DFT results

According to optB86b-vdW, a two-dimensional structure of TiSnF₈ (under an in-plane biaxial strain of -1%) has a calculated minimum direct band gap of 3.929 eV.

At the PBE0@PBE level, Cd2ZnTe3 in I-4m2 shows a calculated minimum direct band gap of 2.078 eV.